crystal, symmetry, theory, Fermi-level density of states [per eV per atom]
orthorhombic Ni4ZrSc2Si4, Immm, DFT-r2SCAN, 0.52
Sc4Au3Zn, R-3m, DFT-r2SCAN, 0.64
tetragonal Cu4Sr2Ge3Sb, P-4m2, DFT-r2SCAN, 0.39
orthorhombic Sn2Cu4Sc3Si2, Immm, DFT-r2SCAN, 0.19